With PET-MAD-S 1.6 (machine-learned potential), we obtain for RbTlCu4Cl4I2 [Pm, #6] a ΔEf of -0.90 eV per atom.